Crystal & Space group & Case & Method & Remark & Result \\
\hline
Si at the Σ5 (210)[001] symmetric tilt grain boundary in bcc W & - & most stable site, one solute atom per 0.90 nm² & r²SCAN & - & shortest Si-W distance from the solute 2.49 Å; Bader charge of the Si solute -0.63 e; Voronoi volume of the Si solute 13.2 Å³ \\
hydroxylated (0001) surface of hexagonal La$_2$O$_3$ with 10.0 OH groups per nm² & - & Si atom (in C3H9Si; bonded to 3 C, and to O of the surface) of the adsorbed product of the step O-H* + SiMe3(NMe2) → O-SiMe3* + HNMe2, surface coverage 0.83 nm⁻² & HSE06 ΔSCF on r2SCAN+rVV10 geometries & not checked against measurements; one of several forms of this termination; the surface is metastable, as it has a lower form; the product may have lower forms; a little less sure, as it converged slowly & core-level Si 2p3/2 binding-energy shift (relative to Si bonded to N and 3 C in gaseous SiMe3(NMe2)) -1.33 eV \\
indium gallium oxide (amorphous, 1 In per 2 Ga) & - & O atom (bonded to 1 In and 3 Ga; to 1 In and 2 Ga without the defect; 2.92 Å from the defect) at an O vacancy holding one H (charge +1; as H on metal; the missing O was bonded to 2 In and 2 Ga; nearest metals Ga at 1.8 Å, Ga at 2.2 Å, In at 2.3 Å, In at 2.7 Å and Ga at 3.5 Å) & LAK on r2SCAN geometries & such values missed their lab check; a learned potential made the glass; includes a lasting rearrangement of the glass; the sign means little, as η is near 1 & quadrupole coupling C_Q of ¹⁷O -3.07 MHz \\
monoclinic HfO2 & P21/c & Si on Hf's site next to interstitial H, charge +1 & r²SCAN & such values missed their lab check & initial-state O 1s binding-energy shift from the perfect crystal (one atom 3.2 Å from the defect's centre) 0.25 eV; initial-state O 1s binding-energy shift from the perfect crystal (one atom 3.4 Å from the defect's centre) 0.28 eV; initial-state O 1s binding-energy shift from the perfect crystal (one atom 4.0 Å from the defect's centre) 0.58 eV \\